ordered AlP$_{0.375}$As$_{0.625}$ (Cm), ordered, space group Cm, 50% unlike pairs by DFT (PBE) -> volume 22.5 A^3/atom